1. m-hafnium oxide, zirconium-barium pair (Zr$_\text{Hf}$–Ba$_\text{Hf}$), charge -1, spin 1/2, about C1 symmetry, nucleus: O with 2 Hf at 2.00 to 2.07 Å, 1 O at 2.04 Å and 1 Ba at 2.45 Å, 2.04 Å from the atom with the most spin: r2SCAN on HSE06 geometries (remark: this charge is never the stable one; in a test radical the isotropic part was over 25% off the all-electron value) Fermi contact hyperfine coupling a$_{iso}$ of ¹⁷O -84.5 MHz, axial component of the ¹⁷O hyperfine tensor, (A∥ − A$_{iso}$)/2 -71.9 MHz